formula & case & method & remark & Ru-C distance in the transition state (breaking bond) [Å] & magnitude of the transition state's imaginary frequency (rigid slab) [cm-1] & net Bader charge on the adsorbate in the transition state [e] & zero-point correction to the forward barrier [eV] \\
\hline
reaction Ru(cod)* → Ru* + cod* on Ru(0001) & cod: 1,5-cyclooctadiene & rev-vdW-DF2 & DFT didn't follow the whole path & 3.38 & 55 & -0.35 & -0.05 \\